First-principles data

Ba3SrO4 (Cmmm)
functional: rSCAN
calculated smallest direct gap: 2.417 eV

scheelite LuVO4, pressure: 10 GPa
functional: HSE
calculated smallest direct gap: 4.365 eV
lab value: LuVO4 (I41/amd) at ambient pressure: band gap = 3.8 eV (single crystal)

CdZnS2 (P-4m2), +0.8% uniaxial strain along [001]
functional: HSE
calculated smallest direct gap: 2.351 eV

tetragonal Ga4AsPSb2 (#82), +1.5% uniaxial strain parallel to [100]
functional: HSE
calculated smallest direct gap: 1.150 eV
total energy per atom referenced to zero strain: 1.402 meV per atom
tension-positive uniaxial stress: 1.212 GPa

monoclinic InGa3P2Sb2 (#5)
functional: PBEsol+D3(BJ)
calculated smallest direct gap: 0.435 eV

hexagonal AuRhO2 (#194)
functional: GGA-PBEsol
calculated smallest direct gap: 0.986 eV

tetragonal Ga4AsSb3 (#115), constrained to the Al4AsSb3 lattice
functional: HSE
calculated smallest direct gap: 0.568 eV
lab value: unstrained GaAs0.25Sb0.75 (alloy, F-43m): band gap = 0.68 eV (polycrystal, 300 K, optical)

Cs2AgBiCl6 double perovskite (#225), -2.4% (001) biaxial strain, out-of-plane dimension fixed
functional: PBE0
calculated smallest direct gap: 4.445 eV

trigonal In2GaAl3N6 (#156)
functional: HSE
calculated smallest direct gap: 1.897 eV

CuAu-ordered CuInSe2, -3% (001) biaxial strain
functional: HSE
calculated smallest direct gap: 0.757 eV
lab value: unstrained CuInSe2 (chalcopyrite, I-42d): band gap = 1.0 eV (298 K)

SrCaYAgSe4 (P2/m), +1.6% biaxial strain in the (001) plane
functional: mTASK
calculated smallest direct gap: 2.809 eV

Al3NPAs (P3m1), +2% uniaxial strain along [1-100]
functional: CAM-B3LYP
calculated smallest direct gap: 2.899 eV
total energy per atom referenced to zero strain: 1.465 meV per atom
tension-positive uniaxial stress: 0.024 GPa